formula	system	theory	remark	transition-state enthalpy at 298 K (relative to the separated reactants, singlet path) [kJ/mol]
the gas-phase reaction Hf(CH3)2Cp2 + Si(CH3)(OSiH3)3 → Hf(CH3)3Cp + Si(OSiH3)3(cyclo[CHCHCHCHCH])	second reactant: a molecular model of a methyl; surface modeled: a low-k organosilicate	r²SCAN-D4//ωB97X-D3(BJ)	not checked against measurements; DFT didn't confirm the whole path; part of the path wasn't followed, so the barrier may be higher	262.5